Simulation summary

Calculations on a sheet of HfPtS2Se2 (+3.2% biaxial strain in its plane) with PBE0@PBE (remark: doubtful) yield a conduction band minimum below the vacuum level of 4.75 eV.

With PBEsol, we obtain for a freestanding sheet of boron monophosphide a conduction band minimum below the vacuum level of 4.30 eV.

With HSE06@PBE, we obtain for a freestanding sheet of MoSeTe (in-plane uniaxial ε = +2.4%, ⊥ shortest lattice translation, other dimensions kept constant) a conduction band minimum below the vacuum level of 3.65 eV.

Calculations on a freestanding sheet of hafnium chloronitride with revPBE yield a conduction band minimum below the vacuum level of 4.32 eV.

Calculations on a freestanding sheet of BiSb3Se6 with PBEsol yield a conduction band minimum below the vacuum level of 4.98 eV.

With PBEsol, we obtain for a freestanding sheet of tin(IV) oxide a conduction band minimum below the vacuum level of 5.56 eV.

Calculations on a freestanding sheet of molybdenum(IV) selenide (ε_biax = +1.5% in plane) with LDA yield a conduction band minimum below the vacuum level of 4.41 eV.

With WC, we obtain for a freestanding sheet of zirconium disulphide (ε_biax = +3% in plane) a conduction band minimum below the vacuum level of 6.08 eV.

Calculations on a freestanding sheet of Sn2ZnO3 with LDA yield a conduction band minimum below the vacuum level of 2.84 eV.

Calculations on a sheet of SnBr2 with HSE06 yield a conduction band minimum below the vacuum level of 3.95 eV.

With PBEsol, we obtain for a freestanding sheet of Y2Se2Te a conduction band minimum below the vacuum level of 4.86 eV.

With PBEsol, we obtain for a freestanding sheet of W2S3Se (at the lattice parameters of Ti2S3Se) (remark: doubtful) a conduction band minimum below the vacuum level of 4.27 eV.

With r2SCAN, we obtain for a sheet of MoTe4Br (+2% uniaxial strain in its plane, at right angles to a shortest lattice vector) a conduction band minimum below the vacuum level of 3.98 eV.

With PBEsol, we obtain for a freestanding sheet of W3MoS2Se6 (remark: doubtful) a conduction band minimum below the vacuum level of 3.87 eV.

Calculations on a freestanding sheet of lead dichloride (ε_biax = +1.5% in plane) with WC yield a conduction band minimum below the vacuum level of 4.31 eV.

Calculations on a freestanding sheet of GaGe2SbS5 (at the lattice parameters of ScGe2SbS5) with HSE06 (remark: doubtful) yield a conduction band minimum below the vacuum level of 4.40 eV.

With LDA, we obtain for a freestanding sheet of dibismuth tritelluride (ε_biax = +2.25% in plane) a conduction band minimum below the vacuum level of 4.95 eV.

Calculations on a freestanding sheet of indium(II) selenide (ε_biax = +0.75% in plane) with PBE yield a conduction band minimum below the vacuum level of 4.59 eV.

With PBE, we obtain for a freestanding sheet of stannic selenide (at the lattice parameters of SnS2) a conduction band minimum below the vacuum level of 5.01 eV.

With PBE, we obtain for a freestanding sheet of GaInSe2 (remark: doubtful) a conduction band minimum below the vacuum level of 4.52 eV.

With PBE+SOC, we obtain for a freestanding sheet of MoWSe4 a conduction band minimum below the vacuum level of 3.75 eV.

Calculations on a freestanding sheet of GeSb2S4 with rev-vdW-DF2 (remark: doubtful) yield a conduction band minimum below the vacuum level of 6.10 eV.

With PBEsol, we obtain for a freestanding sheet of MoSSe (ε_biax = -2% in plane) a conduction band minimum below the vacuum level of 3.93 eV.

Calculations on a sheet of GeSb2Te4 with HSE06@PBE (remark: doubtful) yield a conduction band minimum below the vacuum level of 4.53 eV.

With HSE06@PBE, we obtain for a freestanding sheet of Bi4Te3Se3 a conduction band minimum below the vacuum level of 4.60 eV.

With WC, we obtain for a freestanding sheet of BiSnSbTe4 (ε_biax = -1.5% in plane) a conduction band minimum below the vacuum level of 4.13 eV.

Calculations on a freestanding sheet of calcia with PBE yield a conduction band minimum below the vacuum level of 1.32 eV.

Calculations on a freestanding sheet of BiSbTe3 with PBE yield a conduction band minimum below the vacuum level of 4.38 eV.

With r2SCAN, we obtain for a sheet of SnI2 a conduction band minimum below the vacuum level of 3.62 eV.

With r2SCAN, we obtain for a sheet of Sn3Se4S2 (+2% uniaxial strain in its plane, at right angles to a shortest lattice vector) a conduction band minimum below the vacuum level of 5.36 eV.

Calculations on a sheet of HfZrSe4 (+3% uniaxial strain along a shortest lattice vector) with LDA yield a conduction band minimum below the vacuum level of 5.34 eV.

Calculations on a freestanding sheet of ZrHf4S10 (+3% in-plane uniaxial strain perpendicular to the shortest lattice vector) with LAK yield a conduction band minimum below the vacuum level of 5.06 eV.